Task: estimate the r²SCAN result for IrGaAl4 (space group I41/amd).
Answer: plasma frequency 5.35 eV, rms Fermi velocity 8.08 ×10⁵ m/s, resistivity times mean free path 15.3 ×10⁻¹⁶ Ω m², lowest plasma frequency 5.27 eV, highest plasma frequency 5.50 eV and resistivity times mean free path along best axis 14.8 ×10⁻¹⁶ Ω m²

Task: estimate the r²SCAN result for monoclinic Sn2Ga (space group C2/m).
Answer: colour CIELAB (L*) 93, colour CIELAB (a*) -1, colour CIELAB (b*) -1 and colour CIELAB (C*) 1

Q: What does r²SCAN give for monoclinic ordered SrGe0.5Si0.5 (space group P2_1/m)?
A: The formation energy is -0.63 eV per atom.

Task: estimate the r²SCAN result for SrBi6O4(PO4)4 (space group P-1).
Answer: elastic constant (C11) 153 GPa, elastic constant (C12) 24.0 GPa, elastic constant (C13) 49.0 GPa, elastic constant (C22) 126 GPa, elastic constant (C23) 44.2 GPa and elastic constant (C33) 103 GPa

Task: estimate the r²SCAN result for tetragonal RhNi2Cr (space group P4/mmm).
Answer: interband ε2 (3 eV) 18 and interband ε2 (5 eV) 5.6

Task: estimate the r²SCAN result for Fe2MnGa (space group P4/mmm).
Answer: colour CIELAB (L*) 81, colour CIELAB (a*) 0.00, colour CIELAB (b*) 3 and colour CIELAB (C*) 3

Task: estimate the r²SCAN+rVV10 result for tetragonal Bi2Ca2Sr2Se (space group I4/mmm).
Answer: distance to the next valence band 0.11 eV

Task: estimate the r²SCAN result for monoclinic CoWP (space group P2_1/m).
Answer: formation energy -0.35 eV per atom

Task: estimate the r²SCAN result for tetragonal CuPt3Hf2 (space group P4mm).
Answer: unscreened plasma energy of free electrons 4.66 eV, least unscreened plasma energy over polarisations 3.88 eV, lowest plasmon 12.07 eV, sunlight absorbed by an opaque piece 53 %, daylight through a 10 nm film 36 % and width of hyperbolic range 0.00 eV

Q: What does r²SCAN give for orthorhombic GaNi5Fe2 (space group Fmmm)?
A: The field gradient Vzz (Fe) is -2.69 ×10²¹ V/m², the field gradient's asymmetry (Fe) is 0.79, the field gradient Vzz (Ga) is 0.54 ×10²¹ V/m², the field gradient's asymmetry (Ga) is 0.22, the quadrupole coupling size (Ga) is 2.22 MHz and the highest NQR line (Ga) is 1.12 MHz.

Task: estimate the r²SCAN shifted to the HSE06 gap result for monoclinic CuSrNaS2 (space group P2/c).
Answer: refractive index at long wavelengths 2.08, electronic permittivity 4.31, refractive index at 589 nm 2.16, birefringence at long wavelengths 0.117, birefringence at 589 nm 0.132 and Abbe number 17

Task: estimate the r²SCAN result for RhCu5Au2 (space group I4/mmm).
Answer: mean interband ε2 from 800 to 2500 nm 58

Task: estimate the r²SCAN result for monoclinic Sc2Se2S (space group C2/m).
Answer: gap slope with pressure -74.7 meV/GPa, theoretical gap slope with log volume 3.84 eV, theoretical least direct gap slope with log volume 3.28 eV and hydrostatic bulk modulus 51.4 GPa

Q: What does r²SCAN+rVV10 give for C19H14NP (space group P-1)?
A: The electrons per atom (filled shells, N 2p) is 3.5 and the band centre from the valence band top (filled shells, N 2p) is -3.45 eV.

Task: estimate the r²SCAN+U+rVV10 result for CsYVCl6 (space group P312).
Answer: electron density of states mass 6.4 m_e, effective density of conduction states at 300 K 4.1e+20 per cm³, distance to the next conduction band of its spin 0.02 eV, distance to the conduction bottom of the other spin 0.00 eV, hole density of states mass 19 m_e and effective density of valence states at 300 K 2e+21 per cm³

Q: What does r²SCAN give for trigonal SnHf3CN (space group P-3m1)?
A: The formation energy is -1.14 eV per atom.